At the GGA-PBEsol level, YGaN2 (yttrium gallium nitride) in P-4m2 shows an average volume per atom of 14 Å³ per atom.

At the GGA-PBEsol level, rock-salt strontium telluride shows an average volume per atom of 36 Å³ per atom.

According to GGA-PBEsol, intermetallic TaAl in P4/mmm has an electronic density of states near the Fermi level (within about 0.2 eV) of 0.375 states/eV per atom, a ⟨v_F⟩ of 6.084 10⁵ m/s, a directionally averaged bare plasma frequency of 5.420 eV, a bare in-plane plasma frequency ω_p,ab of 4.742 eV, a c-axis unscreened plasma energy of 6.570 eV and a ⟨ρλ⟩ (orientational average) of 12.58 10⁻¹⁶ Ω m².

At the GGA-PBEsol level, InAlN2 in R-3m (+1% biaxial strain in the (0001) plane) shows a theoretical energy gap of 1.8 eV. Measurements on Al0.5In0.5N (alloy, wurtzite, P63mc) find an optical gap of 2.56 eV (film, sputtered on sapphire, degenerate n-type 10^20-10^21 cm-3, Burstein-Moss shifted).

At the r²SCAN level, ordered Ti0.5Hf0.5Si0.5Ge0.5 in Cmm2 shows an electronic density of states near the Fermi level (within about 0.2 eV) of 0.469 states/eV per atom, a ⟨v_F⟩ of 4.009 10⁵ m/s, a directionally averaged bare plasma frequency of 4.329 eV and a ⟨ρλ⟩ (orientational average) of 14.98 10⁻¹⁶ Ω m².

According to r²SCAN, AuCd-type PtMo has an average volume per atom of 15 Å³ per atom.

At the GGA-PBEsol level, TlLuS2 (thallium lutetium sulfide) in R-3m shows a C33 of 99.91 GPa, a C44 of 32.40 GPa, a VRH Poisson's ratio of 0.255, a polycrystalline longitudinal elastic wave velocity v_l of 3.530 km s⁻¹, a transverse wave speed c_T in a polycrystalline solid of 2.024 km s⁻¹ and a Debye temperature (elastic) of 232.0 K.

At the PET-MAD-S 1.6 (machine-learned potential) level, Zr2TiN in P63/mmc shows a minimum optical phonon frequency ω_min at the Γ point (imaginary modes negative) of 50.42 1/cm.

At the GGA-PBEsol level, ordered In0.5Al0.5P0.5As0.5 in P3m1 (+2.4% biaxial strain in the (0001) plane) shows an average volume per atom of 25 Å³ per atom.

At the HSE06@PBE level, GeSi2 in P3m1 shows a theoretical energy gap of 1.1 eV.

At the r²SCAN level, hcp magnesium (remark: doubtful) shows a ⟨v_F⟩ of 9.232 10⁵ m/s.

According to LDA, intermetallic TiCu2Al in P4mm has an E_f of -0.2 eV/atom.